Simulation summary

With DFT-PBEsol, we obtain for Hf2Pt (Fd-3m) a Hill-averaged shear modulus GH of 54.58 GPa, a modulus of elasticity (Hill average) of 146.7 GPa, an elastic stiffness coefficient c11 of 234.2 GPa, an elastic stiffness coefficient c12 of 118.3 GPa and an elastic stiffness coefficient c44 of 52.42 GPa.

With DFT-HSE06, we obtain for a thin (001)-oriented layer of ZrTl2Br6 (roughly 12 angstroms thick, using the ordered phase's crystallographic axes) an ionisation energy of 7.1 eV.

With HISS, we obtain for tetragonal InTi2 (I4/mmm) a calculated band gap Eg of 0.0 eV.

With OFR2, we obtain for Si_Ga (site 1 of 4) in monoclinic Ga4In4PSb7 (Pm) (1 of 8 replaced) (remark: doubtful: it includes the strain energy of another functional's geometry) a substitutional energy of 1.3 eV.

Calculations on the (001) surface of ZnO (Pbca) (8.4 Å film) with DFT-HSE06 yield an electron affinity (EA) of 4.1 eV. Experiment gives ZnO (P63mc) an electron affinity of 4.35 eV (approximate).

Calculations on Au_Co (4-fold site) in cubic Co7Ti4Ge6 (Im-3m) (1 of 14 replaced) with DFT-r2SCAN yield a density of electronic states g(E) within roughly 0.4 eV on either side of the Fermi level of 0.829 states/eV per atom.

Calculations on the (11-20) surface of Au3Cu (R-3m) (8.5 Å film) with SevenNet-0 (machine-learned potential) yield a surface energy σ of 1.0 J m⁻².

With HSE12s, we obtain for a hexagonal Au3Co2Hf3(10-10) slab (P-62m) (18.0 Å thick layer) (remark: doubtful: it includes the strain energy of another functional's geometry) a surface energy σ of 2.5 J m⁻².

Calculations on W_Mo in monoclinic MoRb2O2S2 (C2/c) (1 of 4 replaced) with DFT-HSE06 yield a calculated width of the largest electronic gap close to EF of 3.292 eV and a calculated E_gap (HOMO-LUMO) of 3.292 eV.

With DFT (LDA), we obtain for orthorhombic AlGaIn4As6 (C222) a calculated E_gap (HOMO-LUMO) of 0.000 eV.

With PBEsol+DMFT, we obtain for Sn_Mo in GaMo2C MAX phase (1 of 16 replaced) a highest long-lived on-site d-electron moment in the paramagnetic (PM) phase of 0.135 μB and a largest unscreened (instantaneous) d-shell local moment of 1.756 μB.

Calculations on Eu_Sr in tetragonal Ag2CaSr2 (P4/mbm) (1 of 12 replaced) with DFT-PBEsol yield a density of electronic states g(E) within roughly 0.4 eV on either side of the Fermi level of 0.808 states/eV per atom, a spin polarization near the Fermi level of 20.30 %, a total spin magnetic moment of the cell of 7.249 μB and a maximum atom-resolved spin moment of 6.896 μB.

Calculations on the (110) surface of In2TeS (Pmn21) (9.4 Å film) with DFT-r2SCAN yield an electron affinity (EA) of 4.0 eV.

With DFT-r2SCAN, we obtain for a thin (100)-oriented layer of Ga2Ni2Ca (around 8 Å in thickness) a calculated band gap Eg of 0.0 eV.

Calculations on a rhombohedral Sr2AsI(11-20) slab (R-3m) (9.1 Å thick layer) with PBEsol+D3 (remark: doubtful: it includes the strain energy of another functional's geometry) yield a surface energy σ of 0.8 J m⁻².

With BEEF-vdW, we obtain for a (001) slab of orthorhombic manganese metal (Mn) (Cmcm) (13.1 Å thick layer) (remark: doubtful) a workfunction of 5.0 eV. In the lab, Mn (I-43m) shows a work function of 4.1 eV (photoelectric).

With DFT-HSE06, we obtain for an orthorhombic PtGeS(100) slab (Pca21) (5.9 Å thick layer) an electron affinity (EA) of 4.4 eV.

Calculations on cubic W3Fe (Fm-3m) with DFT-PBEsol yield a lattice parameter a of 6.157 angstrom, a density of 17.29 g/cm^3, a mean nearest-neighbour distance of 2.666 angstrom and a min. internuclear distance of 2.666 angstrom.

Calculations on Ga4BNP4 (R3m) with PBE0 yield a calculated width of the largest electronic gap close to EF of 1.300 eV and a calculated E_gap (HOMO-LUMO) of 1.300 eV.

Calculations on a tetragonal ScYN2(110) slab (I41/amd) (6.6 Å thick layer) with AM05 yield a calculated lowest direct bandgap of 1.213 eV.

With DFT-PBEsol, we obtain for C substituting for N (site 2 of 2) in Zr4InN3 (P63/mmc) (1 in 18) a density of electronic states g(E) within roughly 0.4 eV on either side of the Fermi level of 0.273 states/eV per atom.

Calculations on a tetragonal Al2Ga3As5(100) slab (I-4m2) (6.0 Å thick layer) with DFT (LDA) yield an electron affinity (EA) of 5.0 eV.

Calculations on Pd substituting for Ni (site 2 of 2) in Co7Ni2Cu (P3m1) (12.5% Pd) with DFT-r2SCAN yield a density of electronic states g(E) within roughly 0.4 eV on either side of the Fermi level of 0.719 states/eV per atom, a spin polarization near the Fermi level of -64.32 %, a total spin magnetic moment of the cell of 55.72 μB and a maximum atom-resolved spin moment of 1.925 μB.

Calculations on a thin (110)-oriented layer of Al3CuFe2 (around 8 Å in thickness) with DFT-PBEsol yield a density of electronic states g(E) within roughly 0.2 eV on either side of the Fermi level of 0.801 states/eV per atom, a spin polarization near the Fermi level of -30.68 % and a maximum atom-resolved spin moment of 1.910 μB.